OH adsorbed on Ir(100); rev-vdW-DF2; net Bader charge on the adsorbate: -0.40 e; work function change on adsorption (one adsorbate per 1.19 nm²): -0.16 eV; highest harmonic wavenumber of the adsorbate: 3562 cm-1
hydroxylated monoclinic HfO2(001), with 7.6 bridging OH per nm², N atom (in C9H17N2Zr; bonded to 2 C and Zr, and to Hf of the surface; one of 2 alike) of the adsorbed product of the step O-H* + ZrCp(NMe2)3 → O-Zr(C5H5)(NMe2)2* + HNMe2, coverage 0.95 per nm²; r2SCAN+rVV10 (remark: the product may have lower forms); shortest bond length N-C: 1.46 Å; longest bond length N-C: 1.47 Å; bond length N-Zr: 2.45 Å; bond length N-Hf (to the surface): 2.41 Å; height above the adsorbate-free surface's top heavy atom: 1.3 Å
orthorhombic tritantalum pentanitride, point defect Ir(Ta), on the 8f site with 6 N neighbours at a mean 2.09 Å; r2SCAN with HSE06 band edges (remark: a further charge may be stable); lowest stable charge: -2 e
reaction Cu(P(CH3)3)(acac)* → Cu(CH3C(O)CHC(CH2)O)(P(CH3)3)* + H* on Al-terminated θ-CuAl2(001) precovered with 15.9 Al per nm², 1.83 nm² cell, acac: acetylacetonate; rev-vdW-DF2 (remark: the surface itself rearranges); C-H distance in the transition state (breaking bond): 1.61 Å; magnitude of the transition state's imaginary frequency (rigid slab): 882 cm-1; net Bader charge on the adsorbate in the transition state: -2.38 e; zero-point correction to the forward barrier: -0.15 eV
a free-standing (001) film of 6 cation layers cut from polar orthorhombic (Pca21) Hf0.5Zr0.5O2, polar axis c, Hf and Zr in alternate planes, 1×2 cell, with 2 × (OH⁻ added on the positive face and H⁺ added on the negative face), doped with 1 N for O and 1 F for O per 53 Å² cell, dopants in the outermost cation layer at the polarization's positive face; r2SCAN+rVV10 (remark: this method missed its lab check; includes a lasting rearrangement of the host); segregation energy from the film's middle (negative if favorable): -1.644 eV per N
cubic wolfram (W) (Im3̄m), step running along [011̄] that results from misorientation towards (111) on the (211) surface, unreconstructed, one layer high, from the vicinal (855) surface with terraces 11.8 Å wide, for the W atom with 10 neighbours within 3.28 Å; GGA-PBEsol; outward displacement from the bulk site (normal to the vicinal surface): -0.06 Å; mean change in its bond lengths from the bulk: -1.5 %; centre of its occupied d states (relative to the Fermi level): -2.57 eV
reaction Ru(EtCp)(dmpd)* → Ru(CH3C(CH)CHC(CH2)CH3)(EtCp)* + H* on Ru(0001) precovered with 7.5 CO per nm², 1.59 nm² cell, dmpd: 2,4-dimethylpentadienyl; harmonic transition-state theory on RPBE//rev-vdW-DF2 (remark: any barrier to entering the layer is left out; may be too fast, as any rise to the separated fragments isn't counted); log10 of the reaction probability per collision from the gas (300 °C, if the layer doesn't block it): -29.1
hexagonal beryllia (BeO) (P6₃mc), wurtzite structure, in tension along [2-1-10], other stresses relaxed; r²SCAN (remark: past the first instability in r2SCAN); stiffness of the softest long-wavelength acoustic wave (at 22.5% tensile strain): -932.6 GPa